DFT results

Within LAK on r2SCAN geometries, an In atom (bonded to 5 O; 3.59 Å from the defect) at an O vacancy (charge +2; the missing O was bonded to 2 Ga; nearest metals Ga at 2.2 Å, Ga at 2.7 Å, Ga at 2.9 Å, In at 3.4 Å and In at 3.5 Å) in amorphous indium gallium oxide with an atomic In:Ga ratio of 1:2 (remark: such values missed their lab check, which had only other elements; a learned potential made the glass; the sign means little, as η is near 1) is found to have a nuclear quadrupole interaction constant C_Q(¹¹⁵In) of 199 MHz.

Within HSE06, a copper dopant on a titanium site (Cu_Ti) in rutile TiO2 in P4_2/mnm (M_tot = 2 μ_B at q = -1, M_tot = 1 μ_B at q = -2) (remark: depends on the cell's size; the host also self-traps holes; such barriers missed their lab check, and real ones can be far lower) is found to have a classical barrier to hole trapping by the defect in charge state -2, from configuration-coordinate curves of 0.00 eV and a Marcus barrier for hole capture in charge state -2 of 0.00 eV.

One impact of a neutral 25 eV Ar atom on initially bare monoclinic HfO2(-111), after adding 10.7 HF per nm² (θ = 0°, aim point 0.1 Å from the topmost Hf atom, impact parameters 1.08 Å to F at 1.5 Å above the top and 1.79 Å to F at 0.9 Å above the top, T = 0 K, at peak force on the projectile) was studied in PBEsol on r2SCAN geometries (remark: not checked against measurements; one trajectory, not a mean), where its potential energy relative to the slab at rest and the projectile at infinity equals 11.03 eV.

Within harmonic transition-state theory on rev-vdW-DF2, the reaction Ru(PhEt)(chd)* → Ru(PhEt)* + chd* on Ru(0001) precovered with 3.8 NH per nm² (1.59 nm² cell, PhEt: ethylbenzene, chd: 1,3-cyclohexadiene) (remark: this method missed its lab check on clean surfaces' barriers; the path may rise further; only an estimate, as no saddle converged; may be too fast, as any rise to the separated fragments isn't counted) is found to have a log10 of the forward rate constant in s⁻¹ at 200 °C of -6.3, a log10 of the forward rate constant in s⁻¹ at 300 °C of -3.1, a log10 of the forward rate constant in s⁻¹ at 400 °C of -0.9 and a log10 of the reactive uptake coefficient at 300 °C, excluding site blocking by the layer of -9.6.

Within DD-r2SCAN, interstitial Ir in alpha-Al2O3 in R-3c (in its lowest form at each charge) (remark: the same atoms are lower as another defect; not checked against measurements) is found to have a (3+/2+) defect level above the top of the valence band of 5.31 eV, a pressure derivative of the (+3/+2) level position above the valence-band maximum of -5 meV/GPa and a pressure derivative of the (+3/+2) level depth below the conduction-band minimum of 55 meV/GPa.

Within HSE06, Al vacancy close to the Al0.25Ga0.75N(0001)/Al2O3 interface (depth 3.4 Å in Al0.25Ga0.75N, interface 1 = Ga-polar (0001) Al0.25Ga0.75N meeting Al2O3, 4 N nearest neighbours) (remark: one site in one model; the defect moves or rebonds away from this site) is found to have a net spin magnetic moment in charge state +2 of 1 μ_B, a R_min(N-N) across the vacancy (charge +2) of 1.46 Å and a Hirshfeld spin on the main spin-bearing atom, N, q = +2 of 0.63 μ_B.

A Ga atom (bonded to 4 O and 1 H; to 4 O without the defect; 1.75 Å from the defect) at an O vacancy holding one H (charge +1; as H on metal; the missing O was bonded to 2 Ga and 1 Zn; nearest metals Ga at 1.7 Å, Zn at 2.2 Å, Ga at 2.2 Å, Zn at 2.8 Å and Ga at 3.2 Å) in amorphous In-Ga-Zn-O (In:Ga:Zn = 2:3:1) was studied in LAK on r2SCAN geometries (remark: such values missed their lab check; a learned potential made the glass; includes a lasting rearrangement of the glass), where its nuclear quadrupole coupling constant C_Q of ⁷¹Ga equals -18.1 MHz.

Within HSE06//r2SCAN+rVV10, β-Si3N4(0001) with surface densities of 6.0 nm⁻² OH and 6.0 nm⁻² NH, following replacement of 6.0 nm⁻² OH with Br (lateral cell area of 1.50 nm²) (remark: the starting surface has a lower form) is found to have an energy of the highest occupied electronic state in the slab's upper half, with the vacuum level at zero of -7.03 eV and an E_LUMO − E_vac for the upper half of the slab of -1.26 eV.

The reaction O-H* + Si2Cl6 → O-Si(SiCl3)Cl2* + HCl (first ligand exchange; SiCl3 = trichlorosilyl) on GaAs(110) passivated with OH on Ga and H on As, one on each top-layer atom (1.35 nm² slab cell) was studied in ωB97M-V//r2SCAN+rVV10 (remark: r2SCAN+rVV10 missed its lab check on barriers; a lower path may exist), where its activation energy from the adsorbed state equals 0.24 eV, its apparent activation energy (TS relative to the separated reactants) equals -0.55 eV, its reverse activation barrier measured from the adsorbed final state equals 0.63 eV and its ΔE‡_overall, largest rise from any state to a subsequent one, desorption step included equals 0.24 eV.

Within TASK on r2SCAN geometries, 3C-SiC (F-43m) with Mg on 6.25% of the C sites (3.0×10²¹ cm⁻³) (periodic array of neutral dopants, at the undoped r2SCAN lattice, site symmetry 3m, no spin-orbit coupling) (remark: not checked against measurements; another form is close in energy, and other methods may prefer it) is found to have a shift on doping of the fourth-lowest level into which the valence band edge splits of 1.995 eV and a spectral weight of the fourth-lowest level into which the valence band edge splits of 8 %.

Within RPBE, TaAl3 in I4/mmm (D0₂₂, uniaxial tension along [101], other stresses relaxed) is found to have a tensile Cauchy stress σ at a strain of 1% of 2.34 GPa, a tensile Cauchy stress σ at a strain of 2.5% of 5.52 GPa, a tensile Cauchy stress σ at a strain of 5% of 9.97 GPa, a tensile Cauchy stress σ at a strain of 7.5% of 13.4 GPa, a tensile Cauchy stress σ at a strain of 10% of 15.7 GPa and a tensile Cauchy stress σ at a strain of 12.5% of 17.0 GPa.

Within r2SCAN on HSE06 geometries, a vanadium interstitial defect in Ge (at the measured lattice, charge +1, spin 2, about Td symmetry, nucleus: Ge with 4 Ge at 2.45 to 2.51 Å and 1 V at 2.85 Å, 2.85 Å from the atom with the most spin, mean of 6 alike) (remark: a mean over unlike nuclei or directions) is found to have a spin-up minus spin-down electron count in the atom's Voronoi cell of 0.069 electrons.

An O atom (bonded to 2 Al at 1.71 to 2.11 Å and 1 Ga at 1.88 Å; 1.4 Å from the defect's centre; 0.8 Å into the amorphous Al2O3 from the interface) at an O vacancy (charge 0; at the interface) in a stack of cation-terminated In0.5Ga0.5As(001)/Al2O3 heterostructure was studied in PBEsol ΔSCF on HSE06 geometries (remark: atoms' shifts narrowly missed their lab check; one small model of the interface; the alloy is an ordered stand-in; includes a wider rearrangement of the stack; its carriers may lie in a trap of the stack's own; atoms move off their sites), where its defect-induced shift in the O 1s binding energy of the same atom equals 0.15 eV, its O 1s binding-energy shift excluding final-state screening, vs. the same atom with no defect equals 0.83 eV and its final-state term of ΔEB(O 1s) relative to the same atom in the defect-free model equals -0.68 eV.

W diffusion along the coincidence interface of Ru(0001) with two sheets of graphene (supercell with 13:16 surface unit cells, rotation angle 13.9°, in-plane strains in graphene of -1% and -1%) was studied in r2SCAN+rVV10 (remark: the same calculation in r2SCAN missed its lab check; an idealized interface), where its E_segr vs the solute in its ground-state site in bulk Ru (<0 = bound) equals -0.40 eV.

Within harmonic transition-state theory on RPBE//rev-vdW-DF2, the reaction Ir(PF3)* → Ir* + PF3* on Si-terminated IrSi(011) (axes b < a < c) precovered with 16.5 Si per nm² (1.57 nm² cell) (remark: the surface itself rearranges; only an estimate, as no saddle converged) is found to have a common logarithm of the rate constant of the back reaction in s⁻¹ per site, at 300 °C and unit coverages of 11.9.

Within ωB97X-D3(BJ), gaseous Mo(CH2CHCH2)3(CH3O) is found to have a molecular dipole moment of 1.52 D.

Pt/RuO2(110) (single adatom, bare surface) (unreacted with the surface) was studied in r2SCAN+rVV10 (remark: this method missed its lab check; the slab's magnetism may be an artefact), where its adatom binding energy Eb, free-atom reference (positive = bound) equals 3.46 eV.

Within r2SCAN+rVV10, a short-circuited Mo(110)/wurtzite Al0.67Sc0.33N(0001)/Mo(110) capacitor (8 cation planes thick, ordered alloy with zigzag chains of the rarer cation, bcc Mo strained to fit the film, abrupt single-domain model, polarized from bottom to top, with one N vacancy in the layer of cation plane 6 from the bottom, one per 83 Å², neutral cell) (remark: not checked against measurements) is found to have a relaxed vacancy–Sc nearest-neighbor distance of 2.09 Å, a relaxed vacancy–N nearest-neighbor distance of 2.95 Å and a relaxed vacancy–Al nearest-neighbor distance of 1.91 Å.

Within B2GP-PLYP-D3(BJ)//ωB97X-D3(BJ), the gas-phase dissociative electron attachment e⁻ + LaH(OEt)2 → LaH(OEt) + OEt⁻ (remark: not checked against measurements) is found to have a reaction threshold energy from thermochemistry at 0 K of 3.18 eV.

Within rev-vdW-DF2, Ru(acac)2(CO)2 adsorbed on Al-terminated RuAl(100) precovered with 2.5 CH3 per nm² (1.61 nm² cell, acac: acetylacetonate) is found to have a shortest O–Al bond length between adsorbate and surface of 1.79 Å, a shortest C–Al bond length between adsorbate and surface of 2.12 Å, a r_max(Ru–C), adsorbate-internal bonds of 2.35 Å, a max. C-C bond length (adsorbate) of 1.53 Å, a r_max(Ru–O), adsorbate-internal bonds of 2.31 Å and a r_max(C–O), adsorbate-internal bonds of 1.46 Å.

Within PBEsol ΔSCF on HSE06 geometries, a Si atom (bonded to 4 O at 1.60 to 1.64 Å; 3.1 Å from the defect's centre; 4.9 Å into the amorphous SiO2 from the interface) at an O vacancy (charge +2; 3.1 Å into the amorphous SiO2 from the interface) in a stack of a-Al2O3/a-SiO2 stack (remark: atoms' shifts narrowly missed their lab check; one small model of the interface; atoms move off their sites; the frozen core made Si's shifts 12% too large in test molecules; not converged with the cell's size) is found to have a core-level shift (CLS) of Si 2p from its mean binding energy inside the pristine (defect-free) amorphous SiO2 of 0.97 eV and an initial-state term of the Si 2p XPS chemical shift, measured from the mean peak position within the amorphous SiO2 layer of the model without the defect of 1.05 eV.

Within r2SCAN ΔSCF on r2SCAN+rVV10 geometries, an O atom (in a molecule with no bond to the surface; bonded to H and C; donating an H bond to O) of intact adsorbed CF3COOH on Si(100)-(2×1) with one OH and one H coadsorbed on each dimer in a non-alternating arrangement along the row (coverage 0.85 × 10¹⁴ cm⁻²) (remark: the surface is metastable, as it has a lower form; at best metastable, as a reacted form is lower; less sure, as electrons probably drifted into a level that the hole pulls down) is found to have an EB(O 1s) (adsorbate-free surface E_vac = 0, calibrated to one experimental line) of 538.61 eV.

a freestanding (111)-oriented HfO2 thin film 6 cation layers thick, cut from the ferroelectric orthorhombic Pca2_1 phase (polar axis c, with 1 × (OH⁻ added on the positive face and H⁺ added on the negative face), doped with 1 Si for Hf per 45 Å² cell, dopants in the middle layers) was studied in one-shot HSE06 on r2SCAN+rVV10 orbitals and geometries (remark: not checked against measurements), where its ΔE_sol (reactant α-cristobalite, product m-HfO2) equals 2.347 eV per Si.

Within PW6B95-D3(BJ)//ωB97X-D3(BJ), the gas-phase ligand exchange Mo(CH2CHCH2)4 + Al(CH3)3 → Mo(CH2CHCH2)3(CH3) + Al(CH2CHCH2)(CH3)2 (remark: not checked against measurements) is found to have a ΔHr(T = 298 K) of 80.4 kJ/mol.

the (111) AlAs surface in F-43m (step-cut slab, t = 19.7 Å, 2D cell parameters 8.03 Å, 8.03 Å and 60°, on one side, Al at 2.46 Å inward of the atom nearest the vacuum) was studied in r²SCAN (remark: may depend on the slab's thickness), where its q_Bader equals 2.00 e and its minimum Al-As distance equals 2.453 Å.

Within HSE06 ΔSCF on r2SCAN geometries, the nearest metal to an H on metal at an O vacancy holding two H (charge 0) in amorphous InGaZnO4 cooled from the melt at 3 K/ps (remark: not checked against measurements; a learned potential made the glass; some sites include a lasting rearrangement of the glass) is found to have a ΔEB(In 3d) relative to the In average in the defect-free film (mean of 7 sites where the atom is In) of 0.05 eV and an In 3d BE shift vs. the defect-free film's In mean (lowest of 7 In sites) of -0.32 eV.

Within rev-vdW-DF2, a 3-atom Bi cluster on 4H-SiC(0001), with one H on each top Si atom (lowest form found, unreacted with the surface) (remark: the same calculation in r2SCAN+rVV10 missed its lab check) is found to have a cluster binding energy per atom with respect to atoms in vacuum (> 0 if bound) of 1.87 eV.

Within PBE0-D3(BJ)//ωB97X-D3(BJ), the gas-phase conversion of TaI5 to Ta(PH2)I4 via protonolysis by PH3 with release of HI (remark: the same calculation in ωB97M-V missed its lab check on activation energies; the saddle lies below the separated products) is found to have an enthalpy of the singlet transition state relative to the separated reactants at 298 K of 52.2 kJ/mol.

Within LAK ΔSCF on r2SCAN geometries, a Ga atom (with a share of the trapped electrons; neighbours O at 1.85, 1.86 and 1.93 Å; nearest metal Ga at 2.47 Å; 4.62 Å from the defect) at interstitial H (charge -1; as a hydroxyl; nearest metals Ga at 2.5 Å, Ga at 2.7 Å, Ga at 3.1 Å, Ga at 3.3 Å and Ga at 3.3 Å) in amorphous Ga-Zn oxide (Ga:Zn = 2:1) (remark: not checked against measurements; a learned potential made the glass; metals trap two of the electrons; includes a lasting rearrangement of the glass; without the cell's charged background, about 0.2 eV higher per unit of positive charge) is found to have a XPS chemical shift ΔEb of the Ga 2p level relative to its mean in the defect-free film of -0.28 eV.

Within TASK, S substituting for O near the interface of amorphous HfO2 on single-layer WS2 (at a depth of 0.7 Å in amorphous HfO2 from interface 1, 2-fold coordinated by Hf) (remark: one site in one model; not converged with the cell's size; the same calculation in HSE06 missed its lab check) is found to have a U_eff = E(q+1) + E(q−1) − 2E(q) at q = +1 of -0.81 eV.

A loss peak (mostly the N-H stretch of weakly hydrogen-bonded NH bonded to three Al) in the infrared difference spectrum (after less before, reacting groups only, field normal to the surface, 20 cm-1 line width) of the step O-H* + MoO2Cl2 → O-MoO2Cl* + HCl on AlN(10-10) with 1 ML OH atop surface Al and 1 ML H atop surface N (one per site) (lateral cell size 0.9 nm²) was studied in r2SCAN+rVV10 (remark: the product may have lower forms), where its harmonic frequency ω equals 3331 cm-1.

Within r²SCAN, a Ga atom (bonded to 4 O; 3.54 Å from the defect) at an O vacancy (charge 0; the missing O was bonded to 2 Ga and 1 Zn; nearest metals Ga at 1.4 Å, Zn at 1.9 Å, Ga at 2.0 Å, Ga at 3.3 Å and Ga at 3.4 Å) in amorphous gallium zinc oxide with an atomic Ga:Zn ratio of 1:1 (remark: not checked against measurements; a learned potential made the glass; with the core hole its sign may differ) is found to have a Ga 1s binding energy shift in the initial-state approximation, relative to the Ga mean in the pristine film of -0.11 eV and an initial-state contribution to the Ga 1s binding energy shift, referenced to the same atom with no defect present of 0.11 eV.